DFT results

amorphous InGaZnO_x (In/Ga/Zn molar ratio 3/1/1), O atom (neighbours Zn at 2.01 Å (which has 4 O), In at 2.12 Å (5 O), In at 2.15 Å (5 O), In at 2.18 Å (5 O)), defect-free, quenched sample 6, 1 eV broadening, energy scale calibrated to ZnO's measured peak
functional: LAK with a full core hole on r2SCAN geometries
remark: such values missed their lab check; a learned potential made the glass
E_onset (O K-edge, σ = 0.25 Mb): 532.08 eV
O K-edge absorption centroid position in the 528–548 eV window: 538.39 eV
O K-edge XANES peak energy (peak 1 of 2): 534.1 eV
hν at the 2nd of 2 O K-edge absorption maxima: 538.6 eV

NiAl₃ (nickel trialuminide) (space group Pnma, orthorhombic), cementite-type structure, axes c < a < b, in tension along [010], other stresses relaxed
functional: PBEsol
true tensile stress at 1% strain: 1.54 GPa
true tensile stress at 2.5% strain: 3.97 GPa
true tensile stress at 5% strain: 7.55 GPa
true tensile stress at 7.5% strain: 9.50 GPa
true tensile stress at 10% strain: 11.7 GPa

(0001)-oriented wurtzite Al₀.₆₇Sc₀.₃₃N between short-circuited titanium-terminated TiN(111) electrodes, 8 cation planes thick, ordered alloy with zigzag chains of the rarer cation, rock-salt TiN strained to fit the film, abrupt single-domain model, with Pt in place of the metal of the electrode's first plane at its top interface, polarized away from the top interface
functional: r2SCAN+rVV10
remark: not checked against measurements; the electrode is strained by up to 5.6%; an electrode reconstructed
polarisation perpendicular to the film for its central atomic structure at E = 0, relative to the h-BN-like layered phase: 106.9 μC/cm²
electric flux density D at mid-thickness of the film: 107.0 μC/cm²
out-of-plane strain at the film centre with respect to bulk constrained to the same in-plane lattice: 0.1 %

GaAs (gallium arsenide) (space group F4̄3m, cubic), Ni on the Ga sublattice at the As-terminated core of the Frank partial dislocation of vacancy character, Burgers vector 1/3⟨111⟩, line along ⟨110⟩, fault plane (111), lowest core structure found, one defect per 16.0 Å of line
functional: r²SCAN
remark: not checked against measurements
charge transition level ε(0/-1) in the bulk, relative to the VBM: 0.29 eV

Ti_Si substitution at the CSL Σ5 (210)[001] symmetric tilt boundary in CaF2-structured NiSi₂, one solute atom per 1.30 nm²
functional: RPBE
remark: not checked against measurements; the fracture surfaces are metastable; the cut leaves faces that lie above the crystal's plain ones
Rice-Wang ΔW_sep per solute, most favorable free-surface site on either side of the fracture (< 0 embrittling): 0.20 eV

F-terminated m-ZrO₂(1̄11) (18.0 F nm⁻²), ligand transfer F* + AlCl(CH3)2 → CH3* + AlFCl(CH3), which hands CH3 to a top Zr atom (originally bonded to 5 F and 3 O; already with 2 CH3 in place of as many F), 1.33 nm² cell
functional: ωB97M-V//r2SCAN+rVV10
remark: not checked against measurements; the starting surface has a lower form; the surface is metastable, as it has a lower form
adsorption energy E_ads prior to reaction, with negative values for exothermic adsorption: -1.46 eV

bilayer of MoSiGeN4 (N-Ge-N-Mo-N-Si-N from the bottom) on WSi2N4 with its upper layer shifted 5/6 of the cell's long diagonal from AbBcBbA AcCbCcA stacking, sites lettered from the bottom, anions in capitals, strained to a common lattice, AbBcBbA BaAcAaB is at 1/3
functional: r2SCAN+rVV10
remark: not checked against measurements
total energy minus that of the AbBcBbA BaAcAaB stacking: 62.88 meV per unit cell
vdW gap d_vdW (atomic plane to atomic plane): 3.219 angstrom
Δφ (electrostatic potential in vacuum, above minus below): 564.6 mV

Ca₅Ti₄O₁₃ member of the Ruddlesden-Popper homologous series, stress-free, space group Cmc21, the ideal Ruddlesden-Popper cell's axes a ≤ b, single domain at 0 K and fixed strain
functional: PBEsol
remark: the same calculation in r2SCAN+rVV10 missed its lab check; a very soft mode makes the permittivity uncertain along one axis; functionals disagree over twofold along one direction; the cell is polar, so this may be a frozen ferroelectric's response
lowest principal static dielectric constant: 43.8
second-largest principal static dielectric constant: 252
largest principal zero-frequency dielectric constant: 620

HF-mediated Si–O bond cleavage of Si(OH)F₂-OH in water, 3 further explicit waters, etchant at 1 mol/L, an alternative to the lowest path found, associative path
functional: ωB97M-V/SMD//B3LYP-D4
remark: this method missed its lab check; the vibrations don't confirm a saddle
free energy of activation ΔG_act (25 °C, max. rise from reactants or any prior minimum): 40.0 kJ/mol

polar orthorhombic (Pca21) Hf0.5Zr0.5O2 with La on 3.12% of the cation sites and H on 1.56% of the anion sites, stress-free, one quasi-random Zr16Hf15LaO63H cell, uniform polarization reversal with oxygen crossing the cation planes, through Pbcm
functional: r2SCAN+rVV10
transition-state volume per cation: 33.04 Å3
calculated electronic band gap (at the transition state): 4.50 eV

(2×1) Si(100) with I on every dimer atom, one each, etch step (*Si)2(*SiI)SiI + Br(g) → (*Si)2SiIBr + *SiI• (Br• breaking the Si-Si dimer bond), 1.18 nm² cell
functional: RPBE//r2SCAN+rVV10
remark: not checked against measurements; includes the strain of a crowded layer; other bonds change too; without the halogen atom's spin-orbit coupling
reaction energy relative to the separated reactants, at the most favorable site found: 0.90 eV

slab of hexagonal wurtzite AlN(0001) in contact on both sides with the (0001) surface of short-circuited ruthenium electrodes, 8 cation planes thick, hcp Ru strained to fit the film, abrupt single-domain model, with 1/3 H added for each outermost cation at its top interface, at the top electrode
functional: PBEsol with a finer k-mesh on r2SCAN+rVV10 geometries
remark: the same calculation in r2SCAN+rVV10 missed its lab check; sensitive to the k-mesh; includes any change in the interface's bonding
electron barrier with polarization pointing away from the electrode minus that with it pointing toward the electrode: -0.01 eV

a-InGaZnO₄ (6.9 OH/nm²), band of the Ga-O stretch of OH bonded to Ga (the higher in wavenumber of 2 such; one mode per cell) at the reacting site before the step O-HfCl3* + H2O → O-HfCl2(OH)* + HCl (earlier: HfCl4 binds at O-H and loses Cl as HCl), 1.2 nm² cell
functional: PBEsol
remark: not checked against measurements; one small patch, and a learned potential made the glass; other bonds also changed, which the equation doesn't show
IR intensity per cell with the field normal to the surface: 18 km/mol

clean aluminum (111) surface, reaction H2O → OH* + H* (dissociative adsorption), 1.10 nm² cell
functional: r2SCAN+rVV10
remark: not checked against measurements
E_ads of the unreacted molecule (negative = bound): -0.42 eV
reaction energy ΔE, separated reactants → product: -0.61 eV
reaction energy relative to the separated reactants, product at the best site found: -0.98 eV

bixbyite indium(III) oxide (space group Ia3̄, cubic), V_O–Sn_In, on the In site with 6 O neighbours at a mean 2.19 Å, net spin 0 μB at charge +3 and 1 μB at charge +2
functional: r²SCAN
remark: one charge is never the lowest (negative U); the pair isn't bound at some charges; such values missed their lab check
Franck–Condon energy E_FC in final charge state +3, from the ground-state geometry of initial charge state +2: 0.48 eV
electron–phonon coupling strength (Huang–Rhys factor) in charge state +3, from the geometry of charge state +2: 13
effective harmonic phonon energy of the q = +3 potential energy curve in the +3/+2 configuration coordinate diagram: 25 meV
effective harmonic phonon energy of the q = +2 potential energy curve in the +3/+2 configuration coordinate diagram: 16 meV

the gas-phase ligand exchange PtH(CH3)2Cp + SiH4 → PtH2(CH3)Cp + SiH3CH3
functional: ωB97M-V//ωB97X-D3(BJ)
remark: not checked against measurements
enthalpy of the singlet transition state relative to the separated reactants at 298 K: 188.2 kJ/mol

gas-phase dissociative electron attachment e⁻ + Cu(acac)(NH3) → Cu(NH3)⁻ (as loosely held pieces) + acac, acac: acetylacetonato
functional: r2SCAN-D4//ωB97X-D3(BJ)
remark: not checked against measurements
thermochemical threshold at 0 K: 3.29 eV

tetragonal (P42/nmc) ZrO₂:Na with Na at a cation-site fraction of 6.25% and compensating V_O at an O-site fraction of 4.69%, stress-free, one quasi-random Zr30Na2O61 cell
functional: HSE06
remark: not checked against measurements; the tetragonal cell is distorted, and is tetragonal only on average
⟨ε_∞⟩: 4.52

CoCl₂(ad) → CoCl(ad) + Cl(ad) on Al/Co-terminated CoAl(110) precovered with CH₃ at 6.6 × 10¹⁴ cm⁻², 0.91 nm² cell
functional: r2SCAN+rVV10//rev-vdW-DF2
remark: this method puts whole depositions too far uphill; the energy of spin polarization is rev-vdW-DF2's; the layer rearranges into a higher form than its reference, and a lower one may exist; the slab's lower magnetic state isn't used; may be off by tenths of an eV, from the treatment of spin
surface reaction energy ΔE, each adsorbate in its own cell: -0.36 eV

α-Al2O3 (space group R-3c), Y on Al's site next to interstitial O, charge -1, spin 1/2, about C1 symmetry, nucleus: O with 3 Al at 1.79 to 1.90 Å and 1 Y at 2.11 Å, 3.86 Å from the atom with the most spin
functional: r2SCAN on HSE06 geometries
remark: this charge is never the stable one; in a test radical the isotropic part was over 25% off the all-electron value
¹⁷O A_iso: -13.1 MHz
¹⁷O anisotropic hfi parameter (A∥ − a)/2: -6.52 MHz

interstitially dissolved N at the Σ5 (310)[001] symmetric tilt GB of fcc Cu, one N atom per 0.20 nm² of boundary, pulled along its normal at 0 K with the lateral lattice held, 40-site bicrystal 3.6 Å across at its narrowest with boundaries 12 Å apart, strain counted from the clean bicrystal's length, tension positive
functional: RPBE
remark: not fully relaxed
normal stress under 15% tensile strain: 6.0 GPa

zinc blende SiGe, Ta_Si defect, an ordered alloy, charge -1, spin 1, about Td symmetry, nucleus: Si with 4 Ge at 2.39 to 2.40 Å, 3.96 Å from the atom with the most spin, mean of 12 alike
functional: HSE06
spin density integrated over the atom's Voronoi cell: 0.017 electrons
PAW-sphere s spin population of the atom: 0.006 electrons
local p-channel spin population (PAW-sphere projection): 0.005 electrons

4H-silicon carbide, V_Si–S_C, on the hexagonal site of C and the quasi-cubic site of Si, net spin 2 μB at charge 0 and 1 μB at charge -1
functional: HISS
remark: the spin is unsure; such values missed their lab check
0 K emission peak width (FWHM) for capture of a CBM electron by the 0 charge state: 0.43 eV
free-to-bound emission linewidth at 0 K (hole capture in charge state -1): 0.43 eV

Ge(111), with one H on each top Ge atom, etch step (*Ge)SiCl3 + HF(g) + H2O(g) → *GeH + H2O(g) + SiCl3F(g) (HF breaking the last Si-Ge back bond, with H2O as the proton's relay), 1.25 nm² cell
functional: HSE06-D3(BJ)//r2SCAN+rVV10
remark: its k-points omit Γ, so the gap may be too wide
calculated E_gap (thin slab, incl. surface states, before reaction): 1.82 eV
vacuum-aligned HOMO level of the starting slab: -5.17 eV
energy of the lowest unoccupied state of the initial slab, referenced to vacuum: -3.35 eV
calculated E_g (thin slab with surface states, after the step, any gaseous product desorbed): 1.82 eV
position of the slab's highest occupied electronic level after the step and loss of any gaseous product (vacuum level set to zero): -4.86 eV
lowest unoccupied orbital energy ε_LUMO of the slab relative to E_vac (post-step, any volatile product removed): -3.04 eV

V_O + H near the interface of a-HfO₂ on a-SiO₂, 5.5 Å into the amorphous SiO2 from interface 1
functional: TASK
remark: one site in one model; shallow levels aren't counted; the passivant doesn't stay bonded at the defect; its depth differs with its charge
stable charge state q at E_F = E_V (amorphous HfO₂): 1 e
stable charge state at the CBM of amorphous HfO₂: -1 e

terbium-doped HfO₂ in the polar Pca2_1 phase, Tb on 6.25% of cation sites with compensating V_O on 1.56% of O sites, stress-free, one quasi-random Hf30Tb2O63 cell
functional: PBEsol
remark: not checked against measurements
a-axis lattice constant: 5.245 angstrom
unit-cell edge b: 5.035 angstrom
unit-cell parameter c: 5.072 angstrom

a single Pd adatom at a close-packed step of V(110)
functional: transition-state theory on PBEsol
remark: the same calculation in r2SCAN+rVV10 missed its lab check on barriers; the prefactor is assumed, and may be tenfold off
per-path rate constant for interlayer exchange down the step at 25 °C: 8800 s⁻¹
per-path rate constant for interlayer exchange down the step at 100 °C: 400000 s⁻¹
per-path rate constant for interlayer exchange down the step at 250 °C: 3.2e+07 s⁻¹
per-path rate constant for interlayer exchange down the step at 400 °C: 3.6e+08 s⁻¹

W (space group Pm-3n), Ag migration by the interstitial mechanism
functional: r²SCAN
Bader charge on Ag in the most stable configuration: -0.89 e
μ(Ag) in the lowest-energy state: 0 μB
relaxation volume in the lowest-energy state: 23.4 Å3
closest Ag-W contact in the lowest-energy structure: 2.36 angstrom

W₂C (ditungsten carbide) (space group P3̄1m, trigonal), Cd_C defect, the lowest of the inequivalent sites, rich limits set by the pure elements or spontaneous vacancies, ignoring other compounds
functional: PBEsol on r2SCAN geometries
remark: not checked against measurements
solution energy of Cd under W-rich conditions, relative to bulk Cd: 7.01 eV
solution energy of Cd under C-rich conditions, relative to bulk Cd: 7.22 eV

BN (boron nitride) (space group P6₃/mmc, hexagonal), layered hexagonal structure, in tension along [2-1-10], other stresses relaxed
functional: r2SCAN+rVV10
gap between the layers (at 12.5% tensile strain): 3.240 Å
gap between the layers (at 15% tensile strain): 3.215 Å
gap between the layers (at 17.5% tensile strain): 3.174 Å
gap between the layers (at 18.8% tensile strain): 3.188 Å
gap between the layers (at 20% tensile strain): 3.168 Å
gap between the layers (at 22.5% tensile strain): 3.131 Å

SiMe3Cl adsorbed on bare tetragonal W2N(001), of the β-Mo2N type, coverage 0.68 per nm², intact
functional: rev-vdW-DF2
remark: the same calculation in r2SCAN+rVV10 missed its lab check; the surface is metastable, as it has a lower form; at best metastable, as a reacted form is lower in r2SCAN+rVV10
adsorption energy, negative when adsorption is favourable: -0.85 eV

atomic H overlayer on TaSi₂(101̄2) with Si termination, 9.8 H atoms/nm²
functional: BEEF-vdW on rescaled rev-vdW-DF2 geometries
remark: the same calculation in rev-vdW-DF2 missed its lab check on pure metals; metastable, as a structure with another adatom moved lies lower
average adsorption energy per H atom with respect to ½ H₂(g), negative for exothermic adsorption: -0.10 eV